DFT results

With HSE06, we obtain for Au at an interstitial site (Au(i)) in alpha-Ga2O3 (#167) (remark: this charge state isn't settled) a d_min(Au–O), q = +1 of 2.10 Å and a d_min(Au–O), q = -1 of 2.29 Å.
Calculations on Au at an interstitial site (Au(i)) in rutile GeO2 (#136) with HSE06 yield a d_min(Au–O), q = +5 of 1.89 Å, a d_min(Au–O), q = +4 of 1.89 Å, a d_min(Au–O), q = +3 of 1.87 Å, a d_min(Au–O), q = +2 of 1.93 Å and a d_min(Au–O), q = +1 of 1.98 Å.
With DD-RSH-CAM, we obtain for Au substituting for Sr (Au(Sr)) in cubic O3SrTi (#221) (remark: this charge state isn't settled) a d_min(Au–O), q = +3 of 1.97 Å, a Δr(Au) from the lattice site, q = +3 of 0.67 Å, a d_min(Au–O), q = +1 of 1.97 Å, a Δr(Au) from the lattice site, q = +1 of 1.48 Å, a d_min(Au–O), q = -1 of 2.73 Å and a Δr(Au) from the lattice site, q = -1 of 0.03 Å.